According to LC-ωPBE, FeAsO4 in No. 5 has a calculated bandgap of 9.93 eV. According to PBEsol, HfVMo2N2 in No. 38 (on the lattice of TiVMo2N2) has a calculated bandgap of 0.00 eV. At the HSE06 level, Pb2CdSnSe4 in P3m1 shows a calculated bandgap of 1.33 eV. According to AM05+U, GdNiO2 in P4/mmm has a calculated bandgap of 0.00 eV.